| Compound | Space group | Case | Method | Remark | Result | experiment |
|---|---|---|---|---|---|---|
| InNaS | P4/mmm | - | LDA | - | c13 -2.14 GPa; c33 137.4 GPa; c44 8.03 GPa; Poisson's ratio (Hill) 0.254; speed of sound (longitudinal, polycrystalline) 3.737 km/s; transverse acoustic velocity v_T in polycrystalline form 2.147 km/s | - |
| Ta3NbN4O4 | Cm | +3% biaxial strain in the (001) plane, other dimensions held | vdW-DF-C09 | doubtful | m_h* (harmonic average over directions) 2.114 m_0 | - |
| WSiC2 | P3m1 | - | PBEsol | - | c13 130.5 GPa; c33 495.8 GPa; c44 72.40 GPa; Poisson's ratio (Hill) 0.295; speed of sound (longitudinal, polycrystalline) 6.715 km/s; transverse acoustic velocity v_T in polycrystalline form 3.619 km/s | - |
| BaCaNb2O6 | P4/mmm | -1.5% biaxial strain in the (110) plane | PBEsol | - | density of states N(E) averaged over approximately E_F ± 0.2 eV 0.236 states/eV per atom; elastic strain energy 5.811 meV atom⁻¹; average in-plane normal stress (+ tensile, − compressive) -4.710 GPa | - |
| IrNiSi | F-43m | - | LDA | - | enthalpy of formation 0.0 eV/atom | - |
| WVS2Se2 | P3m1 | - | PBE+D3(BJ) | - | crystal density 6.957 g cm⁻³; mean NN distance 2.430 Å; cell parameter a 3.216 Å; c lattice constant 24.34 Å; average nearest-neighbor distance at the 6-coordinate W site 2.498 Å | - |
| C3HfNTi3 | R3m | - | LDA | doubtful: it includes the strain energy of another functional's geometry | enthalpy of formation -1.4 eV/atom | - |
| BiLi2S4Sb | Pmma | under 1 GPa pressure | PET-OMAD-S (machine-learned potential) | - | atomic volume 20 Å³/atom | - |
| HfTe2 | P-3m1 | - | vdW-DF-cx | doubtful | average v_F 5.070 10⁵ m/s | - |
| CSi | P3m1 | uniaxial [0001] strain of +3% | PBEsol | - | average lateral strain -0.243 % | - |
| Pb2Cd | I4/mmm | on the lattice of Pb2In | PBE | - | calculated band-gap energy 0.0 eV | - |
| BiCuSe2 | R-3m | - | SevenNet-0 (machine-learned potential) | - | enthalpy of formation -0.2 eV/atom | BiCuSe2 (phase not stated): formation enthalpy -105.9 kJ/mol, or -0.2744 eV/atom (298 K, EMF) |
| In3Ga2AlAs6 | P3m1 | - | PET-OMat-S (machine-learned potential) | - | enthalpy of formation -0.3 eV/atom | - |
| ordered Mg0.5Cd0.5Cl2 | P2/m | - | PBE+D3(BJ) | - | incompressibility 22 GPa | - |
| LaNb2O8Y | C2 | uniaxial [010] strain of -1.5% | MACE-MPA-0 (machine-learned potential) | - | atomic volume 13 Å³/atom | - |
| YLu2AlN4 | R3m | on the lattice of YSc2AlN4 | r2SCAN | - | mean NN distance 2.227 Å; average nearest-neighbor distance at the 6-coordinate Lu site 2.280 Å | - |
| AgBrCl3Li3 | I4mm | - | PBE | - | static ε_r 13 | - |
| CS2Ti2 | I4/mmm | - | LDA | doubtful: it includes the strain energy of another functional's geometry | enthalpy of formation -0.8 eV/atom | - |
| ordered WGe0.5Si1.5 | Amm2 | -3% (100) biaxial strain | PET-OMAD-S (machine-learned potential) | - | elastic strain energy 45.28 meV atom⁻¹; average in-plane normal stress (+ tensile, − compressive) -19.02 GPa | - |
| O6TiV3 | R3 | +1% (0001) biaxial strain, out-of-plane dimension fixed | r2SCAN | doubtful: it includes the strain energy of another functional's geometry | elastic strain energy -9.116 meV atom⁻¹ | - |
| Al2AsGa2Sb3 | R3m | uniaxial [0001] strain of -0.75% | PBEsol | - | softest optical mode frequency at q = 0 (negative if unstable) 36.12 1/cm | - |
| Pb2InTaO6 | Pmm2 | - | rev-vdW-DF2 | - | atomic volume 14 Å³/atom | - |
| hexagonal diamond Si | - | - | PBE | - | speed of sound (longitudinal, polycrystalline) 8.661 km/s; transverse acoustic velocity v_T in polycrystalline form 5.208 km/s; Debye characteristic temperature from elastic data 627.3 K | Si (Fd-3m): longitudinal speed of sound 8.97 km/s, transverse speed of sound 5420 m/s (average value); Si (diamond, Fd-3m): Debye temperature 645 K (300 K) |
| In8N5P3 | P3m1 | +1.5% (0001) biaxial strain | PBE | - | atomic volume 20 Å³/atom | - |